Simulation summary

Q: What does r2SCAN on HSE06 geometries give for a vacancy of Ge next to a vacancy of Si in zinc-blende SiGe [F-43m] (an ordered alloy, charge +1, spin 1/2, about Cs symmetry)?
A: The spin population summed over all Ge atoms is 0.39 electrons and the spin population summed over all Si atoms is 0.61 electrons.

Q: What does HSE06 hybrid DFT give for a pair made of a vacancy on the oxygen sublattice and a vacancy on the oxygen sublattice in alpha-quartz GeO2 [P3_121, No. 152] (defect charge -1, electron spin 1/2, point symmetry ~C2)?
A: The spin population summed over all Ge atoms is 0.67 electrons and the spin population summed over all O atoms is 0.34 electrons.